Relaxed structures from a DFT study of Ga on As's site near the interface of Al2O3 on cation-terminated In0.5Ga0.5As(001)

They can include metastable forms and reference structures, such as a clean host or a free molecule. Learned potentials proposed many of the starting structures, and made any amorphous part.

A periodic cell (Al116As95Ga57H4In56O196, charge +1, net moment 1 μB), relaxed in HSE06:
524
Lattice="11.849 11.7451 0 -11.849 11.7451 0 0.4268 0.5867 31.418" pbc="T T T"
In -5.33 5.659 0.015
Ga -2.733 3.226 0.064
O -4.001 10.574 0.117
O 7.875 10.608 0.134
In 0.504 11.847 0.068
Ga -2.768 14.844 0.073
Ga 2.661 15.068 0.23
Ga 2.646 3.264 0.263
In -0.414 6.661 0.261
In -0.48 18.368 0.321
In -5.717 11.798 0.448
In 6.125 11.778 0.473
Ga -8.957 9.17 0.831
Ga -2.889 9.275 0.831
Ga 2.947 9.164 0.854
Ga 8.78 9.174 0.871
As 4.354 4.672 1.528
As 7.523 13.719 1.542
As 4.343 16.573 1.488
As -1.585 16.402 1.649
As -1.59 4.771 1.652
As -4.204 13.527 1.662
As -4.396 19.036 1.74
As -4.319 7.466 1.755
As 1.559 7.473 1.829
As 1.72 13.395 1.82
As 1.484 19.265 1.847
As 1.582 1.608 1.869
As -1.297 10.767 1.867
As -7.433 10.613 1.992
As 4.48 10.585 2.066
As 9.852 10.481 2.641
In 0.011 3.277 3.114
In 0.069 14.924 3.114
In -5.942 14.952 3.086
In 5.837 15.116 3.078
Ga 3.087 6.042 3.181
Ga -2.821 12.086 3.229
Ga 8.83 12.563 3.245
Ga -2.969 17.7 3.249
Ga 3.072 17.863 3.202
Ga -2.962 6.1 3.271
In 5.983 8.802 3.31
In -5.856 8.958 3.284
In 0.093 9.122 3.31
Ga -8.873 12.018 3.4
Ga 3.035 12.083 3.405
In 0.02 20.732 3.505
Ga 7.992 10.268 4.43
As 1.687 4.605 4.638
As -4.213 10.519 4.627
As 1.739 16.313 4.619
As -4.327 4.635 4.694
As -7.513 7.598 4.74
As -1.53 7.586 4.684
As -7.428 13.495 4.709
As 4.517 13.531 4.703
As -1.519 13.556 4.713
As -4.344 16.287 4.71
As -1.522 1.939 4.774
As 4.312 7.511 4.764
As -10.196 10.51 4.824
As 1.713 10.526 4.791
As -1.52 19.064 4.767
In 6.335 11.986 5.829
In 0.125 6.143 6.115
In -5.827 11.959 6.127
In -0.01 0.267 6.169
Ga 3.017 3.168 6.177
In -5.863 6.143 6.174
In 5.971 6.053 6.183
Ga -2.88 9.072 6.154
Ga 3.086 9.092 6.245
In 0.069 12.035 6.156
Ga -2.914 14.912 6.211
Ga 3.095 14.926 6.171
In 0.172 17.703 6.191
Ga -2.878 20.548 6.203
Ga -2.921 3.296 6.259
Ga -8.825 9.048 6.264
As 4.607 10.604 7.476
As 1.63 1.712 7.63
As -1.486 4.734 7.648
As -4.259 7.622 7.627
As 1.69 7.598 7.643
As -7.431 10.54 7.65
As -1.514 10.54 7.617
As 10.271 10.47 7.587
As 7.621 13.445 7.62
As 1.713 13.462 7.619
As 4.414 16.412 7.645
As 4.372 4.618 7.657
As -4.266 13.419 7.651
As -1.502 16.336 7.669
As -4.284 19.228 7.694
As 1.655 19.291 7.663
Ga 3.149 11.987 9.012
In 0.064 3.203 9.113
Ga 3.04 6.12 9.109
Ga -2.868 6.177 9.105
In -5.853 9.065 9.126
In 0.073 9.069 9.09
In 6.004 9.077 9.076
Ga -8.827 11.999 9.101
Ga -2.877 11.971 9.119
Ga 8.972 11.969 9.098
In -5.854 14.908 9.111
In 0.103 14.877 9.134
In 6.016 14.924 9.083
Ga -2.859 17.808 9.134
Ga 3.051 17.855 9.124
In 0.043 20.786 9.09
As -4.228 4.674 10.538
As -10.209 10.521 10.544
As 1.718 10.542 10.493
As 1.655 4.686 10.572
As -1.498 7.605 10.589
As 4.434 7.574 10.553
As -4.244 10.513 10.588
As 7.612 10.503 10.569
As -1.498 13.42 10.597
As 10.342 13.444 10.569
As -7.46 13.462 10.575
As 4.43 13.466 10.552
As -4.244 16.372 10.582
As 1.665 16.411 10.573
As -1.513 19.304 10.584
As 4.423 19.306 10.585
Ga 3.024 3.217 12.011
Ga 3.017 9.032 11.964
Ga 8.96 9.018 12.041
In -5.812 12.03 12.03
In 0.131 11.962 12.049
In 6.057 12.029 12.018
Ga -2.855 14.932 12.039
Ga 3.045 14.947 12.002
Ga 8.987 14.96 12.011
Ga 2.999 20.77 11.982
In 0.09 6.143 12.088
In 6.048 6.134 12.062
Ga -2.884 9.035 12.054
In 11.932 11.985 12.068
In 0.097 17.869 12.087
In 6.055 17.868 12.07
As -7.46 10.498 13.366
As 4.405 10.502 13.357
As 1.646 1.799 13.488
As -1.489 4.638 13.539
As 4.419 4.653 13.482
As 1.673 7.639 13.546
As -1.509 10.483 13.494
As 10.315 10.478 13.497
As -4.229 13.524 13.502
As 1.665 13.538 13.482
As 7.627 13.538 13.487
As -1.485 16.375 13.546
As 4.425 16.387 13.485
As -4.197 7.566 13.581
As -4.2 19.309 13.58
As 1.663 19.371 13.557
Ga -8.778 12.007 14.771
Ga 3.086 12.005 14.769
Ga 3.06 6.116 14.94
In -5.862 9.127 14.887
In 5.992 9.132 14.887
Ga -2.848 12.021 14.9
Ga 8.99 12.027 14.899
Ga 3.062 17.852 14.942
In -5.875 14.939 14.998
In 5.981 14.933 15.002
In 0.083 3.218 15.091
Ga -2.824 6.054 15.076
In -0.029 8.991 15.059
In 0.094 14.954 15.087
Ga -2.824 17.798 15.075
In -0.037 20.738 15.058
As -10.256 10.7 16.227
As 1.601 10.702 16.222
As -4.396 10.752 16.304
As 7.45 10.758 16.311
As -7.332 13.22 16.334
As 4.524 13.218 16.34
As 4.508 7.565 16.378
As 4.504 19.307 16.381
As 1.764 4.7 16.486
As -1.472 13.34 16.486
As 10.371 13.342 16.487
As -4.209 16.282 16.528
As 7.642 16.281 16.532
As 1.767 16.439 16.489
As -1.45 7.438 16.674
As -1.454 19.184 16.677
Ga 2.908 9.054 17.413
Ga 2.901 20.795 17.416
Ga -3.085 9.104 17.495
Ga 8.763 9.109 17.501
Ga -8.769 14.655 17.635
Ga 3.086 14.654 17.642
In -5.43 6.444 17.799
In -5.426 18.195 17.796
In 0.416 0.509 18.016
In 0.426 12.255 18.013
Ga -2.973 14.565 18.002
Ga 8.873 14.564 18.012
O 1.54 8.002 18.16
O 1.536 19.744 18.167
In 0.501 6.195 18.297
In -5.749 12.138 18.28
In 6.1 12.139 18.29
In 0.499 17.937 18.298
O -4.461 8.157 18.39
O 7.389 8.161 18.397
O 1.629 2.129 18.588
O 1.634 13.875 18.594
O -3.992 13.239 18.925
O 7.855 13.239 18.939
O -7.5 15.084 18.946
H -2.204 3.708 19.027
O 4.348 15.084 18.957
H -2.203 15.454 19.02
O -9.005 10.013 19.094
O 2.846 10.019 19.089
O -3.076 10.157 19.114
O 8.774 10.158 19.123
O 3.396 6.027 19.514
O 3.394 17.774 19.526
Al 1.382 8.989 19.59
O -7.482 12.452 19.598
O 4.367 12.455 19.607
Al 1.38 20.729 19.601
O -6.092 10.263 19.668
O 5.759 10.264 19.675
O 0.746 4.635 19.759
Al 4.601 4.844 19.79
Al -4.605 9.299 19.751
Al 7.245 9.3 19.761
O -0.31 9.353 19.845
O 0.747 16.381 19.762
Al 4.597 16.589 19.801
O -5.76 17.582 19.786
O 6.086 17.582 19.79
O -0.18 11.778 19.931
O 11.659 11.782 19.936
O -0.309 21.101 19.859
Al 1.18 2.969 20.073
Al -1.633 10.645 20.122
Al 10.215 10.644 20.133
Al -7.78 10.794 20.142
Al 4.07 10.796 20.145
Al 1.183 14.716 20.077
O -0.032 6.97 20.464
O -0.031 18.718 20.471
Al -7.439 14.001 20.572
Al 4.406 14 20.586
Al -3.802 13.232 20.746
O -0.35 2.511 20.824
Al 8.043 13.229 20.76
O -0.348 14.256 20.826
O 2.3 8.328 20.948
O -5.539 13.965 20.896
O 6.306 13.961 20.912
Al 3.13 6.82 20.993
Al 3.13 18.567 21.006
O 2.297 20.073 20.962
O 2.632 2.942 21.087
O -2.243 12.242 21.108
O 9.603 12.242 21.125
O 2.629 14.691 21.097
Al 0.49 5.526 21.24
O -4.624 8.216 21.189
O 7.228 8.216 21.2
Al 0.494 17.273 21.244
Al -0.806 8.352 21.334
Al -0.805 20.096 21.346
Al -5.619 6.72 21.355
Al 6.232 6.719 21.352
O -2.225 9.544 21.403
O -7.061 15.777 21.374
O 4.786 15.777 21.386
O -2.226 21.288 21.414
O -3.242 14.852 21.495
O 8.603 14.85 21.503
Al -0.39 12.592 21.613
Al 11.454 12.596 21.623
O -8.627 10.633 21.797
O 3.223 10.634 21.793
Al -1.518 3.293 21.941
O -4.464 11.948 21.924
O 7.381 11.945 21.939
Al -1.516 15.039 21.944
Al -5.1 15.444 21.902
Al 6.744 15.443 21.913
O 2.153 5.671 21.988
O 4.586 6.939 21.978
O 2.154 17.416 21.997
O 4.587 18.684 21.99
O -0.853 4.917 22.229
O -7.503 12.954 22.165
O 4.341 12.952 22.18
O -0.848 16.664 22.232
O -4.877 17.194 22.35
Al 3.104 4.093 22.429
O -10.57 12.678 22.38
O 1.28 12.681 22.385
Al 3.101 15.839 22.443
O 6.966 17.193 22.352
O -1.92 7.4 22.463
Al -3.321 8.56 22.483
O 0.376 9.055 22.522
Al 2.192 9.262 22.46
O -1.916 19.145 22.478
Al -3.318 20.306 22.499
O 0.37 20.799 22.538
Al 2.187 21.009 22.474
Al -5.824 12.853 22.604
Al 6.021 12.853 22.618
Al -2.829 11.504 22.797
Al 9.016 11.505 22.813
Al -8.941 12.127 22.8
Al 2.904 12.119 22.818
O -0.946 11.448 23.007
O 10.9 11.45 23.029
O -0.804 2.331 23.253
O -0.806 14.087 23.262
O -5.282 14.454 23.351
O 6.564 14.455 23.366
Al -1.531 6.042 23.48
Al -1.521 17.782 23.488
O 1.643 3.754 23.603
O 2.921 8.114 23.622
O 1.642 15.503 23.62
O 2.915 19.854 23.634
O 4.19 4.774 23.684
O -3.266 9.971 23.653
O 8.592 9.971 23.672
O 4.186 16.517 23.701
Al 1.072 2.068 23.782
Al 3.844 6.578 23.785
O -4.22 7.698 23.824
O 7.641 7.699 23.842
Al -0.004 10.236 23.801
Al 1.066 13.819 23.784
Al 3.839 18.319 23.801
Al -0.012 21.977 23.823
Al -4.527 5.995 24.032
O -2.964 12.911 23.954
O 8.876 12.918 23.966
Al -4.511 17.739 24.03
O 1.828 10.343 24.054
O 1.82 22.081 24.07
O -2.859 5.189 24.235
O -2.85 16.932 24.241
O -9.017 13.041 24.343
O -0.06 6.372 24.431
O -5.639 12.224 24.376
O 6.206 12.225 24.391
O 2.829 13.038 24.36
O -0.064 18.111 24.459
Al -4.469 13.533 24.586
Al 7.37 13.535 24.606
Al 1.222 5.121 24.711
O 5.302 6.822 24.737
Al 1.22 16.86 24.741
O 5.298 18.564 24.751
Al -1.504 13.447 24.909
Al 10.349 13.438 24.9
Al -3.646 8.953 25.081
Al 2.438 8.992 25.079
Al 8.215 8.955 25.104
Al 2.43 20.731 25.092
O 0.276 1.465 25.235
O 2.665 5.954 25.24
O -0.789 9.573 25.226
O 0.273 13.217 25.234
Al -6.774 16.445 25.225
Al 5.067 16.437 25.247
O -5.011 16.554 25.239
O 6.834 16.551 25.243
O 2.663 17.695 25.269
O -0.785 21.324 25.264
O -5.467 9.562 25.396
O 6.393 9.565 25.406
O -2.344 7.581 25.535
O -2.342 19.33 25.567
Al -3.28 4.157 25.703
Al -0.412 7.789 25.683
Al -3.278 15.904 25.717
Al -0.416 19.526 25.714
O -1.582 3.372 25.779
O -1.58 15.12 25.803
Al -6.431 8.178 25.896
Al 5.431 8.174 25.888
Al -5.733 11.247 25.852
Al 6.109 11.245 25.865
Al -8.117 13.237 25.859
Al 3.726 13.233 25.88
O -7.197 14.81 25.947
O -3.98 14.279 26.047
O 4.653 14.802 25.969
O 7.864 14.281 26.075
O 1.281 8.332 26.199
O 3.763 8.78 26.2
O 1.277 20.066 26.213
O 3.753 20.528 26.215
O 1.065 4.33 26.299
O -2.063 12.262 26.287
O 9.785 12.264 26.288
O 1.058 16.072 26.328
O -7.231 11.846 26.54
O 4.611 11.838 26.552
O -3.224 9.713 26.674
O 8.63 9.718 26.706
Al -1.53 10.521 26.682
Al 10.321 10.527 26.719
Al 0.766 1.083 26.845
Al 0.775 12.815 26.835
O 4.564 5.39 26.893
O 4.557 17.124 26.919
Al 2.653 5.134 26.996
O -0.681 6.6 27.037
Al -2.444 6.675 27.038
Al 2.637 16.875 27.034
Al -0.399 3.698 27.074
O -5.255 7.491 27.084
O 6.602 7.494 27.087
O 0.282 11.196 27.053
O -9.42 13.261 27.099
O 2.427 13.254 27.123
Al -0.402 15.429 27.107
Al -2.449 18.426 27.072
O -0.686 18.353 27.085
O 0.264 22.966 27.114
O -3.085 5.059 27.244
O -4.863 12.064 27.21
O 6.976 12.07 27.221
O -3.106 16.817 27.257
Al -3.355 13.048 27.368
Al 8.49 13.034 27.361
Al 2.638 8.119 27.577
Al 2.616 19.858 27.59
Al -6.959 15.441 27.704
Al 4.878 15.429 27.731
O -0.266 2.111 27.88
O -0.258 13.829 27.882
O 1.956 6.478 27.968
Al -4.194 8.857 28.013
Al 7.662 8.856 28.04
O 1.932 18.221 28.007
Al 5.619 6.355 28.116
Al 5.625 18.09 28.12
O 3.142 3.841 28.19
O -0.996 9.473 28.196
O 3.128 15.577 28.214
Al -6.402 12.148 28.337
O -1.009 21.244 28.263
Al 0.294 6.249 28.425
O -2.96 7.482 28.45
O 4.195 7.589 28.391
O -5.763 9.72 28.448
Al 5.434 12.142 28.357
O -6.9 13.874 28.449
O 4.185 19.326 28.394
O 6.1 9.718 28.464
O 4.934 13.866 28.48
O -3.069 14.433 28.515
O 8.87 14.432 28.543
O -5.568 16.386 28.467
O 6.305 16.369 28.458
Al 0.272 17.982 28.485
O -2.959 19.239 28.486
Al 0.404 10.42 28.595
O -0.075 4.541 28.667
O 1.998 9.543 28.678
Al -8.72 13.744 28.708
Al -3.833 15.977 28.704
Al 8.047 15.988 28.702
O -0.09 16.264 28.704
O 1.973 21.303 28.679
Al 0.374 22.208 28.666
O -2.587 12.083 28.842
O 9.243 12.077 28.831
Al 3.103 13.723 28.755
O -8.114 11.939 29.137
O 3.739 11.92 29.148
Al -1.22 13.122 29.232
Al 10.516 13.249 29.214
Al -1.838 8.497 29.435
Al -6.636 8.572 29.416
Al 5.221 8.57 29.428
O -3.382 9.527 29.488
O 8.452 9.521 29.544
Al -1.844 20.255 29.494
O -5.662 7.117 29.745
O -0.37 7.219 29.669
Al -8.781 10.486 29.723
O -0.045 11.759 29.721
O -0.411 18.966 29.723
O 1.75 2.185 29.846
O 6.178 7.1 29.756
Al 3.058 10.487 29.758
Al -3.772 11.175 29.767
Al 8.076 11.18 29.782
O 11.731 11.828 29.786
O -5.323 12.052 29.827
O 6.527 12.054 29.846
O 1.741 13.885 29.92
Al 0.647 3.58 29.985
Al 0.644 15.28 30.02
O -3.511 4.803 30.407
O -3.548 16.462 30.436
O -0.948 2.744 30.56
O -7.662 9.385 30.572
O 4.207 9.388 30.582
O -0.951 14.407 30.557
H -7.742 14.873 30.749
H 4.155 15.023 30.695
O 1.502 4.625 31.085
O 1.482 16.385 31.081
O -1.41 8.804 31.169
O -9.705 10.792 31.198
O -1.412 20.61 31.249
O 2.184 10.784 31.253
In -10.783 12.549 31.328
In -4.966 17.858 31.408
